Zr5Te4/Si(110) Schottky junction by DFT (r2SCAN) → interfacial energy per unit area (γ_int) 0.68 J m-2
AlPO4(10−12)–NiAl(110) interface by r2SCAN+rVV10 → interfacial spacing d 2.23 Å
zinc-blende ZnTe(110)/tetragonal AlInAs2(112) [zincblende (110)] interface, fit 2 by r2SCAN+rVV10 with HSE06 band edges (remark: not checked against measurements) → band offset VBM(ZnTe) − VBM(AlInAs2) 0.01 eV, band offset CBM(ZnTe) − CBM(AlInAs2) 0.64 eV
PtTe2 on 6H-SiC(000-1) by r2SCAN with HSE06 band edges (remark: this method failed its lab check) → n-type Schottky barrier 1.44 eV, p-type Schottky barrier 1.47 eV
cubic HfO2(110) (distorted by relaxation) grown on cubic FeCo(110) by r2SCAN+rVV10 (remark: this method missed its lab check) → total (electronic + ionic) dielectric constant of the film's bulk phase along the interface normal 31.9, bulk high-frequency dielectric constant of the film material along the film normal 4.93
1L-MoTe2 on a Pd(111) electrode by r2SCAN+rVV10 with HSE06 band edges (remark: this method failed a lab check: a barrier's change between two contacts, against spectra) → n-type Schottky barrier 0.893 eV, p-type Schottky barrier 0.482 eV
Au/3C-SiC(100) Schottky junction by DFT (r2SCAN) → interfacial energy per unit area (γ_int) 0.75 J m-2
bcc W(111) grown on rhombohedral ZnTiO3(0001) by r2SCAN+rVV10 → shortest nearest-neighbor distance across the interface 1.98 Å, dipole potential step across the interface 0.57 eV